Computed values

- Al2B3As3Sb2 in Imm2, under 4 GPa: DFT-LDA N(E) within ~0.2 eV of EF 0.188 states/eV per atom